Simulation summary

PdInSn2 in P-3m1, (10-10) biaxial strain, ε = -2.4% by revPBE -> density of states within about 0.2 eV of the Fermi level 0.364 states/eV per atom, mean Fermi velocity 7.884 10⁵ m/s
K2Mn3PdO6 in R-3m by r²SCAN -> computed gap between filled and empty bands at the mesh's k-points, which can be wider than the band gap (0 if under 0.1 eV) 0.00 eV